We ran DFT (PBE) on fcc Rb (remark: doubtful: it includes the strain energy of another functional's geometry) and found that its energy relative to the bcc structure is -3.39 meV/atom. We ran EAM (force field) on monoclinic Na (space group C2/m) (remark: doubtful: it relaxed to a cell whose proportions differ from the given one's by over 8%) and found that its energy relative to the bcc structure is -11.94 meV/atom.